compound & symmetry & functional & shear elastic modulus [GPa] & elastic modulus [GPa] \\
\hline
K2SnAs2 & Ibam & r²SCAN+rVV10 & 8 & 22 \\